Formula, Symmetry, System, Theory, Remark, Result
wurtzite-structure GaN with 12.5% cation-site occupancy by zirconium and 4.17% charge-compensating metal-site vacancies, -, "no applied stress, one SQS realization with cell contents Ga40Zr6N48, uniformly poled (one domain)", DFT-LDA, the same calculation in r2SCAN+rVV10 missed its lab check, "piezoelectric constant d33 8.7 pm/V; piezoelectric constant d31 -3.1 pm/V; piezoelectric constant d15 -3.4 pm/V; piezoelectric constant d33,f of a clamped film (along c) 6.31 pm/V"
isolated neutral He–V atom pair, -, "lowest electronic state found, relative to the separated-atom limit", scalar-relativistic CCSD(T), not checked against measurements, interaction energy (0.05 Å apart) 9301.0 eV; interaction energy (0.1 Å apart) 3508.7 eV; interaction energy (0.125 Å apart) 2480.8 eV; interaction energy (0.15 Å apart) 1847.9 eV; interaction energy (0.2 Å apart) 1125.7 eV; interaction energy (0.25 Å apart) 730.2 eV
diamond cubic Si, -, "C interstitial paired with substitutional Ga (C_i–Ga_Si), N↑ − N↓ equivalent to 0 μB at q = +1 and 1 μB at q = 0, higher-lying local minimum at q = +1", HSE06 hybrid DFT, one charge would lose its carrier to a band, mass-weighted displacement ΔQ between the charge states (+1/0) 0.87 amu^½ Å; largest displacement of an atom between the charge states (+1/0) 0.07 Å
AlNi, "Pm-3m, no. 221", "step along [001] on the (110) surface, single-height unreconstructed steps separated by 10.1 Å terraces on (320), edge termination ranked second in stability by PBEsol at the centre of the chemical potential window, lowest coordination number 8 on Ni, 0.5 Al atoms missing per period with respect to bulk and terraces, evaluated at the Al site having 13 neighbours out to 2.98 Å", DFT (PBEsol), -, outward displacement from the bulk site (normal to the vicinal surface) 0.02 Å; mean change in its bond lengths from the bulk -0.3 %
NH2* → NH* + H* on the Ni/Si-terminated NiSi(010) surface (lattice parameters b < a < c), -, -, harmonic transition-state theory on rev-vdW-DF2, this method missed its lab check on barriers, "log10 of the forward rate constant in s⁻¹ (200 °C) 3.9; log10 of the forward rate constant in s⁻¹ (300 °C) 5.5; log10 of the forward rate constant in s⁻¹ (400 °C) 6.7; log10 of the backward rate constant in s⁻¹ (300 °C, per site at unit coverages) 2.0"
GaInO4Zn, "R3m, no. 160", "As dopant on an In site (As_In), ordered cell, neutral defect", PBEsol (partly with r2SCAN force constants) + T-matrix, "not checked against measurements; the real, disordered material conducts heat much less well", resonant phonon-scattering frequency 1.8 THz
CTi, "Fm-3m, no. 225", "vacancy-mediated migration of Ru, replacing titanium, with a titanium-site vacancy as its partner", PBEsol on r2SCAN geometries, not checked against measurements, solute-vacancy binding energy (positive if they attract) 0.70 eV
"RuO(1,1,1,5,5,5-hexafluoro-2,4-pentanedionate) on the Ru(0001) surface", -, hfac: hexafluoroacetylacetonate, rev-vdW-DF2, -, shortest bond from adsorbate Ru to surface Ru 2.31 Å; shortest bond from adsorbate O to surface Ru 2.02 Å; shortest bond from adsorbate C to surface Ru 2.11 Å; longest Ru-O bond length within the adsorbate 1.96 Å; longest O-C bond length within the adsorbate 1.38 Å; longest C-C bond length within the adsorbate 1.53 Å